Computed values

formula, case, functional, remark, shortest bond from adsorbate Hf to surface W [Å]
Hf(MeCp)2Me(OMe) adsorbed on bare W(110), "adsorbed without dissociation, 0.67/nm²", vdW-DF2, "partly dissociated, with a bond stretched by over 18%", 3.10